AFQMC on the volume (with the RPA's size correction) predicts that PtSe (P42/mmc) has a bulk modulus from auxiliary-field quantum Monte Carlo of 111 GPa, a volume from auxiliary-field quantum Monte Carlo of 21.31 Å^3/atom and a relative change in cell volume on going from DFT to auxiliary-field QMC of -1.6 %.